Computed values

RPBE on rescaled r2SCAN geometries gives (111) cleavage through a layer of substitutional P on Al sites in cubic aluminum (Al) (space group Fm-3m) (3.63 P per nm² or 1 per 4 primitive cells of the plane, neutral cell, cut between atomic planes 2.30 Å apart) (remark: not checked against measurements) a change in the rigid work of separation per P atom (from the pure crystal's) of -0.27 eV, a peak traction (in rigid separation, estimated at r2SCAN's peak opening) of 9.81 GPa and a relative change in the peak traction (from the pure crystal's, estimated at r2SCAN's peak opening) of -9.2 %.